Simulation summary

crystal; symmetry; case; theory; result
MgAg2SiSe4; I-42m; -; SevenNet-l3i5 (machine-learned potential); ΔH_f -0.51 eV/atom
Lu4Hf3O12; P-1; Se substituting for O (site 6 of 6), 1 in 24; HSE06; "length of lattice vector a 6.296 Å; lattice constant b 6.249 Å; c-axis length 6.675 Å; average bond length at the dopant site (4 nearest neighbors) 2.614 Å; relative change in volume per atom 3.462 %"
ScNi2Ge2; I4/mmm; Y on the Sc site, sublattice concentration 1/5; GGA-PBEsol; substitution energy -0.49 eV
ScIn4Ga3N8; Cm; Cd on the In site (site 2 of 4), sublattice concentration 1/8; HSE06; "calculated maximum gap around the Fermi energy 1.465 eV; calculated E_LUMO − E_HOMO 0.000 eV"